Relaxed structures from a DFT study of W on Si's site at the C core of the Lomer edge dislocation in SiC (F-43m)

They can include metastable forms and reference structures, such as a clean host or a free molecule. Learned potentials proposed many of the starting structures, and made any amorphous part.

The defect in the dipole's cell (C280Si279W, charge +2), relaxed in r2SCAN:
560
Lattice="15.3561 -15.482 -1.5404 15.3562 15.482 1.5401 0 0 12.3218" pbc="T T T"
Si 15.324 -13.816 0.003
C 16.971 -12.725 0
C 13.922 -12.65 0.002
Si 15.751 -9.392 0.002
Si 18.827 -9.443 0.001
Si 12.739 -9.314 0.002
Si 9.728 -9.203 0.001
C 20.429 -8.354 0.001
C 14.277 -8.265 0
C 17.314 -8.304 0.001
C 8.187 -8.199 -0.001
C 11.269 -8.209 0
Si 6.65 -5.162 0
Si 9.725 -5.161 0
Si 12.732 -5.071 0
Si 15.725 -4.99 0.001
Si 18.809 -4.953 0.001
Si 21.946 -4.892 0.004
Si 25.113 -4.883 -0.001
C 8.187 -4.177 0
C 5.179 -4.059 0
C 11.195 -4.06 0
C 14.161 -3.907 0
C 17.209 -3.861 0.001
C 20.33 -3.793 0.001
C 26.746 -3.781 0
C 23.527 -3.697 0.004
Si 7.039 -1.039 0.001
Si 9.338 -1.039 0.001
Si 4.183 -0.677 0.001
Si 12.196 -0.677 0.001
Si 1.137 -0.582 0.002
Si 15.244 -0.584 0.001
Si 18.344 -0.518 0.002
Si 28.753 -0.51 0.008
Si 21.53 -0.367 0.007
Si 25.557 -0.344 0.049
C 15.071 -14.905 1.54
Si 14.081 -11.557 1.541
Si 17.127 -11.63 1.541
C 18.76 -10.561 1.541
C 15.667 -10.488 1.541
C 12.68 -10.373 1.541
Si 8.186 -7.183 1.541
Si 11.271 -7.185 1.541
Si 14.286 -7.194 1.541
Si 17.322 -7.192 1.541
Si 20.428 -7.208 1.542
Si 23.54 -7.21 1.541
C 6.641 -6.179 1.541
C 9.733 -6.179 1.541
C 12.776 -6.12 1.541
C 15.785 -6.083 1.541
C 18.864 -6.076 1.541
C 21.983 -6.037 1.542
Si 8.188 -3.174 1.541
Si 5.253 -3.017 1.541
Si 11.123 -3.016 1.541
Si 14.037 -2.822 1.541
Si 17.088 -2.76 1.541
Si 20.242 -2.67 1.542
Si 26.845 -2.666 1.546
Si 23.524 -2.54 1.543
C 6.772 -2.048 1.54
C 9.603 -2.048 1.541
C 3.931 -1.758 1.541
C 12.444 -1.758 1.541
C 15.462 -1.671 1.541
C 18.554 -1.613 1.541
C 28.535 -1.608 1.54
C 21.765 -1.481 1.541
C 25.326 -1.482 1.547
Si 6.237 1.435 1.541
Si 10.141 1.434 1.541
Si 3.054 1.598 1.541
Si 13.325 1.597 1.541
Si 16.412 1.661 1.541
Si 19.431 1.757 1.542
Si 27.662 1.768 1.549
Si 22.248 2.087 1.546
C 8.186 2.409 1.541
C 4.78 2.655 1.541
C 11.595 2.656 1.541
C 14.761 2.757 1.541
C 17.814 2.827 1.541
C 20.699 3.045 1.541
C 26.389 3.048 1.542
C 23.542 3.319 1.54
Si 6.62 5.944 1.541
Si 9.752 5.944 1.541
Si 12.903 6.039 1.541
Si 15.983 6.084 1.541
Si 18.991 6.163 1.541
Si 22.002 6.273 1.539
C 8.186 7.113 1.541
C 11.298 7.132 1.54
C 14.417 7.178 1.541
C 17.454 7.217 1.54
C 20.462 7.27 1.539
Si 19 10.409 1.541
Si 12.921 10.53 1.54
Si 16.006 10.492 1.541
C 14.519 11.625 1.54
C 17.569 11.575 1.541
Si 24.834 2.096 1.56
Si 15.324 -13.816 3.078
C 16.971 -12.725 3.081
C 13.922 -12.65 3.079
Si 15.751 -9.392 3.079
Si 18.827 -9.443 3.08
Si 12.739 -9.314 3.079
Si 9.728 -9.203 3.08
C 20.43 -8.354 3.081
C 14.277 -8.265 3.081
C 17.314 -8.304 3.08
C 8.186 -8.199 3.082
C 11.27 -8.209 3.082
Si 6.65 -5.161 3.081
Si 9.725 -5.161 3.081
Si 12.732 -5.071 3.081
Si 15.727 -4.989 3.081
Si 18.813 -4.951 3.081
Si 21.956 -4.884 3.081
Si 25.12 -4.879 3.081
C 8.187 -4.177 3.081
C 5.179 -4.059 3.081
C 11.195 -4.06 3.081
C 14.162 -3.907 3.081
C 17.211 -3.861 3.081
C 20.334 -3.792 3.081
C 26.751 -3.789 3.081
C 23.54 -3.69 3.081
Si 7.039 -1.039 3.081
Si 9.338 -1.039 3.081
Si 4.182 -0.677 3.081
Si 12.196 -0.677 3.081
Si 1.134 -0.582 3.081
Si 15.245 -0.584 3.081
Si 18.346 -0.517 3.081
Si 28.747 -0.512 3.081
Si 21.538 -0.366 3.081
Si 25.551 -0.358 3.081
C 5.897 0.377 3.081
C 10.478 0.377 3.081
C 2.801 0.515 3.081
C 13.576 0.515 3.081
C 16.663 0.575 3.081
C 19.759 0.67 3.081
C 27.333 0.675 3.081
C 22.725 1.063 3.081
C 24.359 1.062 3.081
Si 8.187 3.576 3.081
Si 4.909 3.761 3.081
Si 11.467 3.76 3.081
Si 14.606 3.849 3.081
Si 17.653 3.917 3.081
Si 20.603 4.101 3.081
Si 26.483 4.109 3.081
Si 23.541 4.293 3.081
C 6.596 4.784 3.081
C 9.778 4.785 3.081
C 12.97 4.923 3.081
C 16.065 4.992 3.081
C 19.052 5.106 3.081
C 22.011 5.266 3.081
C 25.073 5.268 3.081
Si 11.296 8.278 3.08
Si 14.408 8.289 3.08
Si 17.445 8.285 3.081
Si 20.46 8.293 3.081
C 12.863 9.412 3.08
C 15.944 9.401 3.081
C 18.955 9.361 3.081
C 9.741 9.453 3.08
Si 14.646 12.724 3.082
Si 17.697 12.66 3.081
C 16.271 13.813 3.081
C 15.073 -14.904 4.621
Si 14.089 -11.551 4.612
Si 17.13 -11.629 4.619
C 18.761 -10.561 4.62
C 15.671 -10.485 4.618
C 12.681 -10.375 4.621
Si 8.187 -7.181 4.621
Si 11.272 -7.184 4.621
Si 14.286 -7.194 4.621
Si 17.322 -7.193 4.62
Si 20.428 -7.208 4.62
Si 23.54 -7.21 4.621
C 6.64 -6.178 4.621
C 9.733 -6.178 4.621
C 12.776 -6.119 4.621
C 15.785 -6.083 4.621
C 18.863 -6.076 4.62
C 21.983 -6.038 4.619
Si 8.188 -3.173 4.621
Si 5.253 -3.016 4.621
Si 11.123 -3.016 4.621
Si 14.037 -2.822 4.621
Si 17.088 -2.76 4.621
Si 20.242 -2.67 4.62
Si 26.845 -2.666 4.615
Si 23.524 -2.54 4.618
C 6.772 -2.048 4.621
C 9.603 -2.048 4.621
C 3.931 -1.758 4.621
C 12.444 -1.758 4.621
C 15.462 -1.671 4.621
C 18.554 -1.613 4.621
C 28.535 -1.608 4.621
C 21.765 -1.481 4.62
C 25.326 -1.482 4.615
Si 6.237 1.435 4.621
Si 10.141 1.434 4.621
Si 3.054 1.599 4.62
Si 13.325 1.597 4.621
Si 16.412 1.661 4.62
Si 19.431 1.757 4.619
Si 27.662 1.768 4.612
Si 22.248 2.087 4.615
Si 24.834 2.096 4.601
C 8.186 2.409 4.621
C 4.78 2.655 4.621
C 11.595 2.656 4.621
C 14.761 2.757 4.621
C 17.813 2.827 4.621
C 20.699 3.045 4.621
C 26.389 3.048 4.619
C 23.542 3.319 4.621
Si 6.621 5.944 4.621
Si 9.752 5.945 4.621
Si 12.902 6.039 4.621
Si 15.982 6.085 4.621
Si 18.991 6.163 4.621
Si 22.002 6.274 4.622
C 8.187 7.113 4.621
C 11.298 7.133 4.621
C 14.416 7.18 4.621
C 17.454 7.217 4.621
C 20.462 7.27 4.623
Si 18.999 10.409 4.621
Si 12.917 10.533 4.621
Si 16.004 10.493 4.621
C 14.519 11.624 4.621
C 17.569 11.575 4.621
Si 25.557 -0.344 6.113
C 24.349 1.055 6.144
Si 15.338 -13.812 6.155
C 16.977 -12.723 6.161
C 13.94 -12.638 6.153
Si 15.751 -9.393 6.16
Si 18.827 -9.443 6.161
Si 12.739 -9.315 6.161
Si 9.729 -9.202 6.161
C 20.429 -8.354 6.161
C 14.277 -8.266 6.162
C 17.313 -8.304 6.161
C 8.187 -8.198 6.162
C 11.27 -8.209 6.162
Si 6.65 -5.161 6.161
Si 9.725 -5.16 6.161
Si 12.732 -5.071 6.161
Si 15.726 -4.99 6.161
Si 18.809 -4.953 6.16
Si 21.946 -4.892 6.157
Si 25.113 -4.883 6.163
C 8.187 -4.177 6.161
C 5.179 -4.059 6.161
C 11.195 -4.059 6.161
C 14.162 -3.907 6.161
C 17.209 -3.861 6.161
C 20.33 -3.793 6.16
C 26.746 -3.781 6.162
C 23.527 -3.698 6.157
Si 7.039 -1.039 6.161
Si 9.338 -1.039 6.161
Si 4.183 -0.677 6.161
Si 12.196 -0.677 6.161
Si 1.137 -0.581 6.16
Si 15.244 -0.584 6.161
Si 18.344 -0.517 6.16
Si 28.753 -0.51 6.154
Si 21.53 -0.367 6.154
C 5.898 0.378 6.161
C 10.478 0.377 6.161
C 2.801 0.516 6.161
C 13.575 0.515 6.161
C 16.662 0.575 6.161
C 19.758 0.669 6.161
C 27.337 0.679 6.159
C 22.722 1.06 6.159
Si 8.187 3.576 6.161
Si 4.91 3.761 6.161
Si 11.467 3.76 6.161
Si 14.605 3.849 6.161
Si 17.653 3.917 6.16
Si 20.601 4.101 6.158
Si 26.484 4.111 6.151
Si 23.547 4.288 6.158
C 6.596 4.784 6.161
C 9.778 4.785 6.161
C 12.97 4.923 6.161
C 16.065 4.992 6.161
C 19.051 5.106 6.161
C 22.016 5.259 6.167
C 25.074 5.266 6.163
Si 11.296 8.278 6.162
Si 14.408 8.289 6.162
Si 17.445 8.285 6.161
Si 20.459 8.295 6.162
C 12.863 9.412 6.162
C 15.944 9.401 6.162
C 18.954 9.362 6.161
C 9.741 9.453 6.162
Si 14.646 12.724 6.16
Si 17.697 12.66 6.161
C 16.271 13.813 6.161
Si 24.851 2.095 7.627
C 15.093 -14.897 7.701
Si 14.088 -11.551 7.701
Si 17.131 -11.629 7.701
C 18.761 -10.561 7.701
C 15.67 -10.487 7.701
C 12.679 -10.378 7.701
Si 8.187 -7.18 7.701
Si 11.272 -7.184 7.701
Si 14.285 -7.195 7.701
Si 17.321 -7.194 7.701
Si 20.426 -7.21 7.701
Si 23.538 -7.212 7.701
C 6.641 -6.178 7.701
C 9.734 -6.178 7.701
C 12.776 -6.119 7.701
C 15.785 -6.083 7.701
C 18.862 -6.077 7.701
C 21.98 -6.038 7.7
Si 8.188 -3.173 7.701
Si 5.253 -3.016 7.701
Si 11.123 -3.016 7.701
Si 14.035 -2.822 7.701
Si 17.084 -2.762 7.701
Si 20.227 -2.676 7.699
Si 26.88 -2.685 7.704
Si 23.46 -2.572 7.694
C 6.772 -2.048 7.701
C 9.603 -2.048 7.701
C 3.932 -1.758 7.702
C 12.444 -1.758 7.701
C 15.46 -1.671 7.701
C 18.549 -1.613 7.701
C 28.541 -1.6 7.705
C 21.75 -1.481 7.701
C 25.272 -1.496 7.669
Si 6.239 1.435 7.701
Si 10.141 1.434 7.701
Si 3.059 1.599 7.7
Si 13.324 1.597 7.701
Si 16.41 1.661 7.701
Si 19.425 1.756 7.698
Si 27.7 1.799 7.672
Si 22.236 2.091 7.684
C 8.186 2.409 7.701
C 4.782 2.656 7.701
C 11.595 2.656 7.701
C 14.761 2.757 7.701
C 17.812 2.827 7.701
C 20.694 3.046 7.699
C 26.394 3.043 7.702
C 23.552 3.3 7.713
Si 6.62 5.944 7.701
Si 9.752 5.944 7.702
Si 12.903 6.038 7.702
Si 15.983 6.084 7.701
Si 18.992 6.163 7.701
Si 22.002 6.275 7.703
C 8.186 7.113 7.701
C 11.298 7.132 7.702
C 14.417 7.178 7.701
C 17.454 7.216 7.701
C 20.462 7.27 7.702
Si 18.999 10.409 7.701
Si 12.92 10.53 7.702
Si 16.005 10.492 7.701
C 14.519 11.625 7.702
C 17.569 11.576 7.701
Si 15.338 -13.812 9.247
C 16.977 -12.723 9.242
C 13.94 -12.638 9.249
Si 15.751 -9.393 9.243
Si 18.827 -9.444 9.242
Si 12.739 -9.315 9.242
Si 9.729 -9.202 9.241
C 20.429 -8.354 9.242
C 14.276 -8.266 9.241
C 17.313 -8.304 9.242
C 8.187 -8.198 9.241
C 11.27 -8.209 9.241
Si 6.65 -5.161 9.242
Si 9.725 -5.16 9.242
Si 12.732 -5.071 9.242
Si 15.725 -4.99 9.242
Si 18.806 -4.954 9.242
Si 21.941 -4.896 9.242
Si 25.112 -4.887 9.242
C 8.187 -4.177 9.242
C 5.179 -4.059 9.242
C 11.195 -4.059 9.242
C 14.161 -3.907 9.242
C 17.208 -3.861 9.242
C 20.326 -3.794 9.242
C 26.751 -3.788 9.242
C 23.524 -3.694 9.242
Si 7.04 -1.039 9.242
Si 9.338 -1.04 9.242
Si 4.187 -0.677 9.242
Si 12.195 -0.677 9.242
Si 1.15 -0.582 9.242
Si 15.241 -0.584 9.242
Si 18.332 -0.519 9.242
Si 28.799 -0.507 9.242
Si 21.486 -0.376 9.242
W 25.62 -0.327 9.241
C 5.9 0.378 9.242
C 10.477 0.377 9.242
C 2.807 0.517 9.242
C 13.574 0.515 9.242
C 16.658 0.575 9.242
C 19.746 0.668 9.242
C 27.42 0.743 9.242
C 24.192 0.954 9.242
C 22.662 1.077 9.242
Si 8.187 3.576 9.242
Si 4.91 3.761 9.242
Si 11.467 3.76 9.242
Si 14.606 3.849 9.242
Si 17.653 3.917 9.242
Si 20.603 4.101 9.242
Si 26.481 4.109 9.242
Si 23.548 4.29 9.242
C 6.596 4.784 9.242
C 9.778 4.784 9.242
C 12.97 4.922 9.242
C 16.066 4.991 9.242
C 19.053 5.105 9.241
C 22.017 5.259 9.242
C 25.075 5.265 9.242
Si 11.296 8.276 9.242
Si 14.41 8.286 9.241
Si 17.446 8.285 9.241
Si 20.459 8.295 9.241
C 12.865 9.409 9.241
C 15.944 9.4 9.242
C 18.954 9.362 9.241
C 9.739 9.451 9.242
Si 14.654 12.721 9.241
Si 17.699 12.659 9.241
C 16.273 13.815 9.242
C 15.073 -14.903 10.782
Si 14.089 -11.551 10.791
Si 17.13 -11.629 10.784
C 18.761 -10.561 10.782
C 15.67 -10.485 10.784
C 12.681 -10.375 10.782
Si 8.187 -7.181 10.782
Si 11.271 -7.184 10.782
Si 14.285 -7.195 10.782
Si 17.321 -7.194 10.782
Si 20.426 -7.21 10.783
Si 23.538 -7.212 10.782
C 6.641 -6.178 10.782
C 9.733 -6.178 10.782
C 12.776 -6.119 10.782
C 15.785 -6.083 10.782
C 18.862 -6.077 10.782
C 21.98 -6.038 10.783
Si 8.188 -3.174 10.782
Si 5.253 -3.017 10.782
Si 11.123 -3.016 10.782
Si 14.035 -2.822 10.782
Si 17.083 -2.762 10.783
Si 20.227 -2.676 10.784
Si 26.88 -2.685 10.779
Si 23.46 -2.572 10.789
C 6.772 -2.048 10.782
C 9.603 -2.048 10.782
C 3.932 -1.758 10.782
C 12.443 -1.758 10.782
C 15.46 -1.671 10.782
C 18.549 -1.613 10.782
C 28.541 -1.6 10.778
C 21.75 -1.481 10.782
C 25.272 -1.496 10.814
Si 6.239 1.435 10.782
Si 10.141 1.434 10.782
Si 3.059 1.599 10.783
Si 13.324 1.597 10.782
Si 16.41 1.661 10.783
Si 19.426 1.756 10.785
Si 27.7 1.799 10.811
Si 22.236 2.091 10.8
C 8.186 2.409 10.782
C 4.782 2.656 10.782
C 11.595 2.656 10.782
C 14.761 2.757 10.782
C 17.812 2.827 10.782
C 20.694 3.046 10.784
C 26.394 3.043 10.782
C 23.552 3.3 10.77
Si 6.62 5.943 10.782
Si 9.752 5.943 10.782
Si 12.903 6.038 10.782
Si 15.984 6.083 10.782
Si 18.992 6.162 10.782
Si 22.002 6.275 10.78
C 8.185 7.112 10.782
C 11.298 7.132 10.782
C 14.417 7.178 10.782
C 17.454 7.216 10.782
C 20.462 7.27 10.781
Si 19 10.409 10.782
Si 12.924 10.524 10.782
Si 16.007 10.49 10.782
C 14.52 11.624 10.782
C 17.569 11.576 10.782
Si 24.851 2.095 10.856
C 5.898 0.378 12.322
C 10.478 0.377 12.322
C 2.801 0.516 12.322
C 13.575 0.515 12.322
C 16.662 0.575 12.322
C 19.758 0.669 12.322
C 27.337 0.679 12.324
C 22.723 1.06 12.324
C 24.349 1.055 12.339
Si 8.187 3.576 12.323
Si 4.909 3.761 12.323
Si 11.467 3.76 12.322
Si 14.606 3.849 12.323
Si 17.653 3.917 12.323
Si 20.602 4.101 12.325
Si 26.484 4.111 12.332
Si 23.547 4.288 12.325
C 6.596 4.784 12.322
C 9.778 4.784 12.322
C 12.97 4.922 12.322
C 16.066 4.992 12.322
C 19.052 5.106 12.322
C 22.016 5.259 12.316
C 25.075 5.266 12.32
Si 11.296 8.276 12.322
Si 14.41 8.286 12.322
Si 17.446 8.285 12.322
Si 20.46 8.295 12.321
C 12.865 9.409 12.322
C 15.944 9.4 12.322
C 18.954 9.362 12.322
C 9.739 9.451 12.321
Si 14.654 12.721 12.322
Si 17.699 12.659 12.323
C 16.273 13.814 12.322
